DFT results

Q: What does PBEsol give for a (11$\bar{2}$0)-oriented AsP surface (R3m, rhombohedral) (t$_{film}$ = 12.7 Å)?
A: The electron affinity is 4.7 eV.

Task: estimate the PBE result for a Ge atom occupying a Si lattice site in C11b WSi$_2$ (site fraction 1/18).
Answer: lattice constant a 3.235 Å, lattice constant c 7.884 Å, mean distance from the doped site to its 10 nearest neighbours 2.659 Å and change in volume per atom 0.699 %

Q: What does PBE give for a (100)-oriented AlGa$_2$In$_2$As$_5$ surface (Imm2, orthorhombic) (t$_{film}$ = 6.2 Å)?
A: The ionization energy is 4.8 eV.

Task: estimate the PBEsol result for a (100)-oriented ordered PtGe$_{0.5}$Si$_{0.5}$ surface (Pmn2$_1$, orthorhombic) (t$_{film}$ = 5.4 Å).
Answer: surface energy 1.5 J/m²

Task: estimate the MACE-MPA-0+D3(BJ) (machine-learned potential) result for B$_2$TaNbO$_8$ (I$\bar{4}$m2, tetragonal).
Answer: transverse speed of sound in a polycrystal 4.652 km/s and elastic Debye temperature 741.0 K

Task: estimate the LDA result for a (110)-oriented zinc-blende CuCl surface (t$_{film}$ = 7.5 Å) (remark: doubtful: it includes the strain energy of another functional's geometry).
Answer: surface energy 0.2 J/m²

Q: What does PET-OMat-S (machine-learned potential) give for SnCdTe$_3$ (R3m, rhombohedral)?
A: The elastic constant C44 is 9.65 GPa.

Task: estimate the LDA result for a (100)-oriented ordered InAs$_{0.6}$Sb$_{0.4}$ surface (Imm2, orthorhombic) (t$_{film}$ = 4.5 Å).
Answer: ionization energy 5.1 eV

Q: What does PBEsol give for a (010)-oriented Al$_2$Ga$_3$As$_2$Sb$_3$ surface (Cm, monoclinic) (t$_{film}$ = 6.3 Å) (remark: doubtful: the gap is so narrow that the bands may be crossed or inverted)?
A: The computed band gap is 0.0 eV.

Q: What does RPBE give for CuZnMg$_2$O$_4$ (Pm, monoclinic)?
A: The magnetic moment is 0.1 μB per atom.

Task: estimate the r2SCAN+D3(BJ) result for Nb$_2$O$_5$ (Pmmn, orthorhombic) (remark: doubtful: it includes the strain energy of another functional's geometry).
Answer: formation energy -2.9 eV per atom
In experiments on Nb2O5 (phase not stated), the formation enthalpy is -454 kcal/mol, or -2.81 eV/atom (298 K).

Q: What does PBEsol give for a neutral Sb monovacancy in LiSbS$_2$ (C2/c, monoclinic) (32-atom host supercell)?
A: The mean outward shift of the defect site's first shell of neighbours is 0.091 Å and the largest shift of a host atom is 0.176 Å.

Task: estimate the optB88-vdW result for a 2D sheet of ordered Hf$_{0.5}$Zr$_{0.5}$S$_2$ (C2/m, monoclinic) (2 layers thick) (remark: doubtful).
Answer: electron effective mass 0.51 electron masses

Q: What does PBEsol give for a neutral Li-on-In antisite in InLi (Pm$\bar{3}$m, cubic) (32-atom host supercell)?
A: The mean outward shift of the defect site's first shell of neighbours is -0.001 Å and the largest shift of a host atom is 0.038 Å.

Task: estimate the r2SCAN+rVV10 result for TaHfC$_2$ (P4/mmm, tetragonal) (remark: doubtful: it includes the strain energy of another functional's geometry).
Answer: formation energy -1.0 eV per atom

Task: estimate the PBEsol result for Zn$_2$CdTeSe$_2$ (P3m1, trigonal) (remark: doubtful: it includes the strain energy of another functional's geometry).
Answer: energy of mixing from CdZn2Se3 and CdZn2Te3 in the P3m1 structure 13.34 meV/atom